Computed values

We ran DFT-r2SCAN on Zn2SnPbTe4 [R3m, No. 160] and found that its E_f is -0.28 eV atom⁻¹.